With RPBE//rev-vdW-DF2, we obtain for the reaction CHCCHCCCHCO* → CHCCHCCCH* + CO* on Ru(10-11) (remark: not checked against measurements) a reaction energy with each species adsorbed separately of -0.38 eV.

Calculations on the reaction GaMe3 → C3H8Ga* + H* (by C-H scission; GaMe3 = trimethylgallium) at a full inhibitor layer of butanethiol (bound by BuSH → C4H9S* + ½ H2; 5.9 per nm²) on clean (110) facet of Mo (1.54 nm² supercell) with rev-vdW-DF2//r2SCAN+rVV10 (remark: not checked against measurements) yield a reaction energy with the products still adsorbed, referenced to the separated reactants of 1.28 eV.

Calculations on the reaction [C4H12NSi]* + Ru(dmbd)(CO)3 → [C4H12NSi]Ru(dmbd)(CO)2* + CO (Ru(dmbd)(CO)3 = tricarbonyl(2,3-dimethylbutadiene)ruthenium) at a full inhibitor layer of bis(dimethylamino)dimethylsilane (bound by SiMe2(NMe2)2 + H* → SiC4H12N* + C2H7N; 2.1 per nm²) on amorphous SiO2 surface with an OH density of 4.1 nm⁻² (1.45 nm² supercell) with optB88-vdW//r2SCAN+rVV10 (remark: not checked against measurements; one patch of a glass that a learned potential made; the slab has a lower form) yield a reaction energy with the products still adsorbed, referenced to the separated reactants of 0.27 eV and an overall energy change of reaction from isolated reactants to isolated products of 0.52 eV.